compound, space group, system, functional, Bader charge of Rh on the tighter site in the fault plane [e], first-neighbour distance of Rh at the tighter site in the fault plane [angstrom], rhodium Bader net charge away from the fault (bulk-like site) [e], nearest-neighbor distance of Rh far from the fault [angstrom], relaxation volume far from the fault [Å³]
hexagonal ruthenium (Ru), P6_3/mmc, Rh on Ru's site at the coherent twin boundary on (10-11), r²SCAN, -0.24, 2.547, -0.23, 2.655, 0.2